DFT results

| formula | space group | case | method | result |
|---|---|---|---|---|
| triclinic PtSi3As2 | P1, no. 1 | Ge-on-As substitution, site 1a at 0.44 0.69 0.31 | HSE06 | (0/−) CTL above the VBM 0.00 eV; (0/−) CTL below the CBM 0.76 eV |
| Zn2Si2AsP3 | C2 | P vacancy, site 2b at 0 0.74 0.5 | r2SCAN with HSE06 band edges | (+/0) CTL above the VBM 0.91 eV; (+/0) CTL below the CBM 0.99 eV; (0/−) CTL above the VBM 1.05 eV; (0/−) CTL below the CBM 0.85 eV |
| LaZnB5O10 | P21/c | (10-1) surface, ending in O over O, B (out of BO2), 2 O (out of BO2), O, B, BO, Zn, B and LaO3 | r2SCAN | surface energy 0.93 J m-2 |
| monoclinic Zn2Si2SbAs3 | C2, no. 5 | O-on-As substitution, site 4c at 0.25 0.27 0.74 | r2SCAN with HSE06 band edges | (+/−) CTL above the VBM 0.81 eV; (+/−) CTL below the CBM 0.57 eV |